Computed values

At the HSE level, CaO2 (calcium peroxide) (Cmcm, no. 63) shows a calculated energy gap of 4.37 eV.